r2SCAN on HSE06 geometries gives Al on Si's site next to Sn on Si's site in alpha-quartz SiO2 (space group P3221) (charge +1, spin 1, about C1 symmetry, nucleus: O with 1 Al at 1.81 Å and 1 Sn at 2.05 Å, with the most spin) (remark: HSE06, which gave the structure, may spread the hole too far; in a test radical the isotropic part was over 25% off the all-electron value) an isotropic hyperfine interaction with the oxygen-17 nucleus of -43.8 MHz and an axial component of the ¹⁷O hyperfine tensor, (A∥ − A_iso)/2 of -57.5 MHz.
HSE06 hybrid DFT gives Mn on Ti's site in anatase TiO2 (space group I41/amd) (charge +1, spin 2, about Cs symmetry, nucleus: O with 1 Mn at 1.88 Å and 2 Ti at 1.95 to 2.02 Å, 1.88 Å from the atom with the most spin, mean of 2 alike) (remark: a lower, rearranged state exists; a state with opposed spins is lower; the ground state is unsure) an isotropic hyperfine interaction with the oxygen-17 nucleus of -2.91 MHz, an axial component of the ¹⁷O hyperfine tensor, (A∥ − A_iso)/2 of -3.72 MHz, a quadrupolar coupling constant χ of oxygen-17 of -3.63 MHz, an EFG asymmetry parameter η of 0.09, a Voronoi atomic spin population ρ of 0.077 electrons and a site-projected net spin of s character (PAW sphere) of 0.002 electrons.
HSE06 hybrid DFT gives F on O's site next to La on Hf's site in HfO2 (space group Pca21) (charge -1, spin 1/2, on the O site with 3 Hf at a mean 2.10 Å, about C1 symmetry, nucleus: O with 4 Hf at 2.12 to 2.22 Å, 2.12 Å from the atom with the most spin) (remark: this charge is never the stable one; the electron may be partly the host's own) an isotropic hyperfine interaction with the oxygen-17 nucleus of -10.7 MHz, an axial component of the ¹⁷O hyperfine tensor, (A∥ − A_iso)/2 of -7.41 MHz, a quadrupolar coupling constant χ of oxygen-17 of 0.86 MHz, an EFG asymmetry parameter η of 0.87, a Voronoi atomic spin population ρ of 0.096 electrons and a site-projected net spin of s character (PAW sphere) of 0.001 electrons.
HSE06 hybrid DFT predicts that Al on Zr's site next to Ge on Zr's site in monoclinic ZrO2 (space group P21/c) (charge 0, spin 1/2, about C1 symmetry, nucleus: O with 1 Ge at 1.80 Å and 2 Zr at 2.26 to 2.32 Å, 2.45 Å from the atom with the most spin) (remark: a lower, rearranged state exists) has an isotropic hyperfine interaction with the oxygen-17 nucleus of -27.9 MHz, an axial component of the ¹⁷O hyperfine tensor, (A∥ − A_iso)/2 of -19.7 MHz, a quadrupolar coupling constant χ of oxygen-17 of -6.30 MHz, an EFG asymmetry parameter η of 0.28, a Voronoi atomic spin population ρ of 0.110 electrons and a site-projected net spin of s character (PAW sphere) of 0.004 electrons.
HSE06 hybrid DFT gives Fe on Ga's site next to Mg on Ga's site in β-Ga2O3 (space group C2/m) (charge 0, spin 2, on the Ga site with 6 O at a mean 2.00 Å and the Ga site with 6 O at a mean 2.00 Å, about C1 symmetry, nucleus: O with 3 Ga at 1.86 to 2.07 Å and 1 Fe at 2.10 Å, 2.1 Å from the atom with the most spin) an isotropic hyperfine interaction with the oxygen-17 nucleus of -13.2 MHz, an axial component of the ¹⁷O hyperfine tensor, (A∥ − A_iso)/2 of -4.44 MHz, a quadrupolar coupling constant χ of oxygen-17 of -2.52 MHz, an EFG asymmetry parameter η of 0.27, a Voronoi atomic spin population ρ of 0.096 electrons and a site-projected net spin of s character (PAW sphere) of 0.007 electrons.
HSE06 hybrid DFT predicts that Zn(Hf) in zircon-type HfO₄Si (charge -1, spin 1/2, about Cs symmetry, nucleus: O with 1 Si at 1.57 Å and 1 Hf at 2.09 Å, 2.54 Å from the atom with the most spin) (remark: this charge is never the stable one) has an isotropic hyperfine interaction with the oxygen-17 nucleus of -13.1 MHz, an axial component of the ¹⁷O hyperfine tensor, (A∥ − A_iso)/2 of -16.9 MHz, a Voronoi atomic spin population ρ of 0.098 electrons, a site-projected net spin of s character (PAW sphere) of 0.002 electrons and a Np↑ − Np↓ in the atom's PAW sphere of 0.087 electrons.
r2SCAN on HSE06 geometries gives Cd(Ti) in tetragonal O₃SrTi (charge -1, spin 1/2, about C1 symmetry, nucleus: O with 1 Ti at 1.91 Å, 1 Cd at 2.22 Å and 2 Sr at 2.45 to 2.51 Å, 2.24 Å from the atom with the most spin) (remark: this charge is never the stable one; some of the distortion may be the host's own; in a test radical the isotropic part was over 25% off the all-electron value) an isotropic hyperfine interaction with the oxygen-17 nucleus of -61.1 MHz and an axial component of the ¹⁷O hyperfine tensor, (A∥ − A_iso)/2 of -63.7 MHz.
PBEsol on HSE06 geometries gives Moᵢ in alpha-Al₂O₃ (charge +2, spin 1, about S6 symmetry, nucleus: O with 4 Al at 1.86 to 1.99 Å, 3.3 Å from the atom with the most spin, mean of 6 alike) an isotropic hyperfine interaction with the oxygen-17 nucleus of 0.22 MHz, an axial component of the ¹⁷O hyperfine tensor, (A∥ − A_iso)/2 of -0.21 MHz, a quadrupolar coupling constant χ of oxygen-17 of 2.23 MHz and a Voronoi atomic spin population ρ of 0.002 electrons.
r2SCAN on HSE06 geometries gives the S(O)–Cu(Zn) complex in OZn (charge +2, spin 1/2, about C1 symmetry, nucleus: O with 4 Zn at 1.94 to 1.99 Å, 5.43 Å from the atom with the most spin) (remark: in a test radical the isotropic part was over 25% off the all-electron value) an isotropic hyperfine interaction with the oxygen-17 nucleus of -8.09 MHz and an axial component of the ¹⁷O hyperfine tensor, (A∥ − A_iso)/2 of -2.88 MHz.
PBEsol on HSE06 geometries predicts that As on Ge's site next to As on Ge's site in rutile GeO2 (space group P42/mnm) (charge +1, spin 1/2, about C2v symmetry, nucleus: O with 2 Ge at 1.87 to 1.88 Å and 1 As at 1.94 Å, 1.94 Å from the atom with the most spin, mean of 2 alike) (remark: this charge is never the stable one) has an isotropic hyperfine interaction with the oxygen-17 nucleus of -96.8 MHz, an axial component of the ¹⁷O hyperfine tensor, (A∥ − A_iso)/2 of -8.79 MHz, a quadrupolar coupling constant χ of oxygen-17 of 8.13 MHz and a Voronoi atomic spin population ρ of 0.062 electrons.
r2SCAN on HSE06 geometries gives the Ta(Hf)–Ga(Hf) complex in HfO₄Zr (space group Pc) (polar orthorhombic phase, Hf and Zr in alternate (001) planes, charge +1, spin 1/2, about C1 symmetry, nucleus: O with 1 Hf at 2.03 Å, 1 Ga at 2.04 Å and 1 Zr at 2.16 Å, 2.53 Å from the atom with the most spin) (remark: a lower, rearranged state exists; in a test radical the isotropic part was over 25% off the all-electron value) an isotropic hyperfine interaction with the oxygen-17 nucleus of -24.5 MHz and an axial component of the ¹⁷O hyperfine tensor, (A∥ − A_iso)/2 of -22.4 MHz.
r2SCAN on HSE06 geometries predicts that Ge(La) in A-La₂O₃ (charge -2, spin 1/2, about C1 symmetry, nucleus: O with 3 La at 2.24 to 2.33 Å, 2.66 Å from the atom with the most spin) (remark: this charge is never the stable one; in a test radical the isotropic part was over 25% off the all-electron value) has an isotropic hyperfine interaction with the oxygen-17 nucleus of -10.4 MHz and an axial component of the ¹⁷O hyperfine tensor, (A∥ − A_iso)/2 of -5.95 MHz.